Calculated properties

Q: What does DFT-r2SCAN give for the Cr_Mn defect (next to 4 Co and 4 Mn) in XA-type Mn2CoGa (1 in 16)?
A: The average DOS within approximately ±0.4 eV of the Fermi level is 0.377 states/eV per atom, the spin polarisation in the vicinity of the Fermi level is 18.04 %, the total spin magnetic moment of the cell is 63 Bohr magnetons and the largest single-site spin moment (m_max) is 3.741 Bohr magnetons.

Q: What does SevenNet-l3i5 (machine-learned potential) give for MgZr3Rh4 [R-3m]?
A: The ΔE_f is -0.79 eV/atom.

Q: What does DFT-r2SCAN give for the Ti_Nb defect in Ba3FeNb2O9 (barium iron niobium oxide) [P-3m1] (1 in 6)?
A: The average DOS within approximately ±0.4 eV of the Fermi level is 0.110 states/eV per atom, the spin polarisation in the vicinity of the Fermi level is -99.96 %, the total spin magnetic moment of the cell is 13 Bohr magnetons and the largest single-site spin moment (m_max) is 3.818 Bohr magnetons.

Task: estimate the DFT-PBEsol result for the neutral V_Ba defect (site 1 of 2) in Ba3FeTa2O9 (barium iron tantalum oxide) [P-3m1] (30-atom cell, from the pure elements).
Answer: ΔE_f 5.15 eV

Q: What does DFT-PBEsol give for intermetallic MnAl(101) [I41/amd] (9.9 Å film)?
A: The average DOS within approximately ±0.2 eV of the Fermi level is 0.759 states/eV per atom, the spin polarisation in the vicinity of the Fermi level is -20.72 % and the largest single-site spin moment (m_max) is 3.399 Bohr magnetons.

Task: estimate the r²SCAN+SOC result for the (010) face of CsRbTlSb (cesium rubidium thallium antimonide) [Imm2] (6.2 Å film).
Answer: valence band maximum below the vacuum level 1.37 eV

Task: estimate the DFT-r2SCAN result for LaCoIrGe2 (lanthanum cobalt iridium germanide) [I-4m2].
Answer: ΔE_f -0.68 eV/atom

Q: What does PET-OMat-S (machine-learned potential) give for intermetallic ScVFe2 [P4/mmm]?
A: The average volume per atom is 13.3 Å^3/atom.

Q: What does DFT-PBEsol give for the (110) surface of MgCo5Ga4 [P4/mmm] (8.1 Å film)?
A: The magnetic moment is 0.16 μ_B/atom.

Task: estimate the DFT (LDA) result for a (010)-oriented slab of Sr2Zn3O5 (strontium zinc oxide) (about 8 Å thick (on the ordered crystal's own axes), with Hg for the outermost Zn).
Answer: valence band maximum below the vacuum level 4.87 eV

Task: estimate the GLLB-SC result for a sheet of W2MoS6 [Cm] (2 layers).
Answer: computed direct band gap 1.747 eV

Q: What does DFT-PBEsol give for Mo3MnGa2C2 (molybdenum manganese gallium carbide) [P3m1]?
A: The lowest zone-center optical phonon frequency (negative if imaginary) is 83.29 1/cm.

Q: What does SOGGA give for Ir substituting for Cu in spinel GeCu2O4 [I41/amd] (1 in 8) (remark: doubtful: the moment doesn't fit the electron count, so bands are partly filled on this k-mesh)?
A: The total spin magnetic moment of the cell is 0.833 Bohr magnetons and the largest single-site spin moment (m_max) is 0.519 Bohr magnetons.

Task: estimate the DFT-PBEsol result for Zr5NO2(100) [C2/c] (10.1 Å film).
Answer: average DOS within approximately ±0.2 eV of the Fermi level 0.848 states/eV per atom

Q: What does r²SCAN+SOC give for intermetallic Ca2GaAl2 [C2/m] (remark: doubtful: it includes the strain energy of another functional's geometry)?
A: The ΔE_f is -0.39 eV/atom.

Q: What does DFT-r2SCAN give for GaAl3SbPAs2 [Amm2]?
A: The bulk elastic modulus is 72 GPa.